Simulation summary

Q: What does transition-state theory on rev-vdW-DF2//r2SCAN+rVV10 give for RuO4 adsorbed on a full inhibitor layer of benzotriazole (bound by benzotriazole + NH2* → C6H4N3* + NH3; 3.4 per nm²) on amorphous Si3N4 with 4.3 NH2 and 4.3 NH per nm² (1.16 nm² cell) (remark: not checked against measurements; one patch of a glass that a learned potential made; the slab has a lower form; with estimated vibrations)?
A: The activation energy of non-dissociative desorption at 250 °C (Arrhenius) is 0.40 eV, the lg(k_des/s⁻¹), molecular desorption, T = 150 °C is 10.6, the lg(k_des/s⁻¹), molecular desorption, T = 250 °C is 11.5 and the lg(k_des/s⁻¹), molecular desorption, T = 350 °C is 12.1.

Q: What does transition-state theory on HSE06-D3(BJ)//r2SCAN+rVV10 give for phenol adsorbed on amorphous SiO2 with 4.1 OH per nm² (1.45 nm² cell) (remark: not checked against measurements; one patch of a glass that a learned potential made; the reference surface relaxed to a lower form; the slab has a lower form)?
A: The activation energy of non-dissociative desorption at 250 °C (Arrhenius) is 1.13 eV, the lg(k_des/s⁻¹), molecular desorption, T = 150 °C is 4.7, the lg(k_des/s⁻¹), molecular desorption, T = 250 °C is 7.2, the lg(k_des/s⁻¹), molecular desorption, T = 350 °C is 9.0 and the lg(k_des/s⁻¹), molecular desorption, T = 450 °C is 10.2.

Q: What does transition-state theory on optB88-vdW//r2SCAN+rVV10 give for TiI4 adsorbed on bare (0001) face of ruthenium (1.01 nm² of surface per supercell) (remark: not checked against measurements)?
A: The activation energy of non-dissociative desorption at 250 °C (Arrhenius) is 4.56 eV, the lg(k_des/s⁻¹), molecular desorption, T = 150 °C is -36.4, the lg(k_des/s⁻¹), molecular desorption, T = 250 °C is -26.0, the lg(k_des/s⁻¹), molecular desorption, T = 350 °C is -18.9 and the lg(k_des/s⁻¹), molecular desorption, T = 450 °C is -13.9.

Task: estimate the transition-state theory on rev-vdW-DF2//r2SCAN+rVV10 result for tricarbonyl(trimethylenemethane)ruthenium adsorbed on a full inhibitor layer of (dimethylamino)trimethylsilane (bound by SiMe3(NMe2) → SiC5H14N* + ½ H2; 2.0 per nm²), less one molecule per cell, on bare (110) face of tungsten (1.48 nm² of surface per supercell) (remark: not checked against measurements; with estimated vibrations).
Answer: activation energy of non-dissociative desorption at 250 °C (Arrhenius) 4.90 eV, lg(k_des/s⁻¹), molecular desorption, T = 150 °C -38.1, lg(k_des/s⁻¹), molecular desorption, T = 250 °C -26.9 and lg(k_des/s⁻¹), molecular desorption, T = 350 °C -19.3

Q: What does transition-state theory on HSE06-D3(BJ)//r2SCAN+rVV10 give for tetrakis(dimethylamido)hafnium adsorbed on a full inhibitor layer of CF3COOH (bound by CF3COOH + OH* → C2O2F3* + H2O; 4.2 per nm²), less one molecule per cell, on a-HfO₂ (6.7 OH/nm²) (1.19 nm² of surface per supercell) (remark: not checked against measurements; one patch of a glass that a learned potential made; with estimated vibrations)?
A: The activation energy of non-dissociative desorption at 250 °C (Arrhenius) is 0.76 eV, the lg(k_des/s⁻¹), molecular desorption, T = 150 °C is 10.0, the lg(k_des/s⁻¹), molecular desorption, T = 250 °C is 11.7 and the lg(k_des/s⁻¹), molecular desorption, T = 350 °C is 12.9.

Q: What does transition-state theory on rev-vdW-DF2//r2SCAN+rVV10 give for MoCl5 adsorbed on a full inhibitor layer of trimethylamine (bound by NMe3 → C3H8N* + ½ H2; 3.3 per nm²) on bare (110) face of molybdenum (1.54 nm² of surface per supercell) (remark: not checked against measurements; the inhibitors move aside, over an unknown barrier; with estimated vibrations)?
A: The activation energy of non-dissociative desorption at 400 °C (Arrhenius) is 3.86 eV, the lg(k_des/s⁻¹), molecular desorption, T = 250 °C is -19.1, the lg(k_des/s⁻¹), molecular desorption, T = 400 °C is -10.8 and the lg(k_des/s⁻¹), molecular desorption, T = 550 °C is -5.6.

Task: estimate the transition-state theory on optB88-vdW//r2SCAN+rVV10 result for H2O adsorbed on a full inhibitor layer of pyridine (bound by pyridine → C5H4N* + ½ H2; 4.5 per nm²) on clean (100)-oriented TiN surface (1.78 nm² of surface per supercell) (remark: r2SCAN+rVV10 missed its lab check on layers' densities and losses).
Answer: activation energy of non-dissociative desorption at 250 °C (Arrhenius) 0.79 eV, lg(k_des/s⁻¹), molecular desorption, T = 150 °C 7.1, lg(k_des/s⁻¹), molecular desorption, T = 250 °C 8.9, lg(k_des/s⁻¹), molecular desorption, T = 350 °C 10.2 and lg(k_des/s⁻¹), molecular desorption, T = 450 °C 11.0

Task: estimate the transition-state theory on optB88-vdW//r2SCAN+rVV10 result for MoO2Cl2 adsorbed on a full inhibitor layer of methanethiol (bound by MeSH + OH* → CH3S* + H2O; 4.5 per nm²), less one molecule per cell, on a-Al₂O₃ (7.2 OH/nm²) (1.11 nm² of surface per supercell) (remark: not checked against measurements; one patch of a glass that a learned potential made; the slab has a lower form; with estimated vibrations).
Answer: activation energy of non-dissociative desorption at 400 °C (Arrhenius) 1.37 eV, lg(k_des/s⁻¹), molecular desorption, T = 250 °C 5.8, lg(k_des/s⁻¹), molecular desorption, T = 400 °C 8.8 and lg(k_des/s⁻¹), molecular desorption, T = 550 °C 10.7

Q: What does transition-state theory on rev-vdW-DF2//r2SCAN+rVV10 give for tetrakis(dimethylamido)hafnium adsorbed on a full inhibitor layer of methanesulfonic acid (bound by MeSO3H → CH3SO3* + ½ H2; 5.4 per nm²), less one molecule per cell, on bare (111) face of copper (1.48 nm² of surface per supercell) (remark: not checked against measurements; the inhibitors move aside, over an unknown barrier; the reference layer relaxed to a lower form; with estimated vibrations)?
A: The activation energy of non-dissociative desorption at 250 °C (Arrhenius) is 0.98 eV, the lg(k_des/s⁻¹), molecular desorption, T = 150 °C is 10.6 and the lg(k_des/s⁻¹), molecular desorption, T = 250 °C is 12.9.

Task: estimate the transition-state theory on HSE06-D3(BJ)//r2SCAN+rVV10 result for PCl3 adsorbed on p(2×2) asymmetric-dimer structure of clean Si₀.₅Ge₀.₅(100) (1.22 nm² of surface per supercell) (remark: not checked against measurements; one random arrangement of the alloy).
Answer: activation energy of non-dissociative desorption at 250 °C (Arrhenius) 1.16 eV, lg(k_des/s⁻¹), molecular desorption, T = 150 °C 3.1, lg(k_des/s⁻¹), molecular desorption, T = 250 °C 5.7, lg(k_des/s⁻¹), molecular desorption, T = 350 °C 7.5 and lg(k_des/s⁻¹), molecular desorption, T = 450 °C 8.8